DFT results

Task: estimate the r2SCAN+rVV10 with HSE06 band edges result for the F_Te defect in InTe (indium monotelluride) (space group No. 160) (3a position with (x, y, z) = (0, 0, 0.49)).
Answer: photoluminescence linewidth at room temperature for recombination of a conduction-band electron with the defect in charge state +1 0.28 eV

Q: What does r2SCAN with HSE06 band edges give for the Si_i defect in 2H-silicon carbide?
A: The zero-phonon transition energy for hole capture by the q = 0 defect is 2.16 eV, the Franck–Condon shift for hole capture at charge 0 is 0.70 eV, the Eem (radiative h⁺ capture, initial charge 0) is 1.46 eV and the PL band width W(300 K) for hole capture by the 0 state is 0.52 eV.